## 2H-WSe2 (P63/mmc) substitutionally doped with tantalum to 6.7×10²⁰ cm⁻³ (4.17% of the tungsten sites), bulk layered material, ordered neutral dopants, lattice constants fixed at pristine r2SCAN+rVV10 values, SOC neglected
TASK on r2SCAN+rVV10 geometries results
remark: the same calculation in HSE06 missed its lab check
calculated bandgap shift upon doping, measured between the host-like band edges: -0.047 eV

## gaseous InHI, name: hydridoiodoindium
r2SCAN-D4//ωB97X-D3(BJ) results
remark: not checked against measurements
IE_v: 7.98 eV
adiabatic ionisation energy: 7.17 eV
adiabatic electron affinity EA_ad: 2.21 eV

## Ru(0001) (clean surface), C atom (in CO; bonded to O, and to 3 Ru of the surface) of reacted RuCpEt(CO)2 (split into C8H10ORu (on Ru) and CO (on Ru)), surface coverage 0.99 nm⁻²
r2SCAN on r2SCAN+rVV10 geometries results
remark: other products may be lower
ground-state QTAIM charge of C: 0.58 e
final-state partial charge on C from Bader analysis, including the charge of the core hole: -0.10 e
adsorbate's uptake of Bader electrons in response to core ionisation (overstates the charge transfer): 1.16

## TiN(111) bearing a full monolayer of O on the next N sites, one third of them capped with H, vs. amorphous HfO2 at 6.7 OH/nm², initial uptake of tetrakis(dimethylamido)hafnium after the inhibitor acetylacetone (enol) (100 Pa; a layer with a one-molecule gap in each cell wherever it stays), precursor partial pressure 10 Pa
transition-state theory on optB88-vdW//r2SCAN+rVV10 (no better than guessing on published processes) results
remark: r2SCAN+rVV10 missed its lab check on sticking probabilities; first steps on ideal surfaces, not a film's selectivity; one patch of a glass that a learned potential made; the limits are for a further step that takes 1 s or no time; this approach missed its lab check on selectivity; uptake on HfO2 is rough; uptake on oxidised TiN is rough
lower bound of log10 of the oxidized-TiN-to-HfO2 uptake-rate ratio at 150 °C: 4.8
lower bound of log10 of the oxidized-TiN-to-HfO2 uptake-rate ratio at 250 °C: 5.9
lower bound of log10 of the oxidized-TiN-to-HfO2 uptake-rate ratio at 350 °C: 6.6
upper limit of log10 of the uptake rate on oxidised TiN over that on HfO2 at 150 °C: 15.5
upper limit of log10 of the uptake rate on oxidised TiN over that on HfO2 at 250 °C: 14.5
upper limit of log10 of the uptake rate on oxidised TiN over that on HfO2 at 350 °C: 13.8

## zinc-blende Si0.5Ge0.5, Co_Si, ordered alloy, total magnetic moment 2 μB for q = -1 and 3 μB for q = -2
HISS + one-dimensional multiphonon theory with HSE06 coupling results
remark: the carrier changes its orbital on the way; from an extrapolated curve; other routes probably dominate; such values missed their lab check badly, and real capture can be far faster
hole capture cross section by direct multiphonon emission at room temperature for the defect in charge state -2: 6.3e-22 cm²

## Si(001)-2x1 with a chemisorbed H layer, band of the twist of BH2 bonded to Ge and Si (mixed with the Ge-B stretch of BH2 bonded to Ge and Si; the lower in wavenumber of 2 such; one mode per cell) at the reacting site after the step BH3(g) + H* → BH2* + H2(g) (at a surface Ge atom next to Si), 2.4 nm² surface cell
r2SCAN+rVV10 results
remark: not checked against measurements; this method's intensities are noisy on Si and Ge, and weak ones by twofold or more; the product may have lower forms
IR band intensity per simulation cell (electric field along the surface normal): 0.0 km/mol

## reaction WCl5* + Zn* → WCl4* + ZnCl* on the W(110) surface
r2SCAN+rVV10//rev-vdW-DF2 results
remark: the same calculation in rev-vdW-DF2 missed its lab check; only an estimate, as no saddle converged
activation barrier with respect to the separately adsorbed reactants: 0.10 eV

## gas-phase dissociation Sc(MeCp)⁺ → Sc + MeCp⁺
ωB97M-V//ωB97X-D3(BJ) results
remark: not checked against measurements; a ground state's spin is unsure
dissociation energy (T = 0 K): 6.05 eV